First-principles data

* Pt5CuP [P4/mmm]: r2SCAN minimum platinum–phosphorus bond distance d_min 2.43 angstrom, minimum platinum–copper bond distance d_min 2.74 angstrom